Calculated properties

At the r2SCAN level, CsPdF3 in I4/mcm shows a net magnetic moment of 0.00 μB per atom.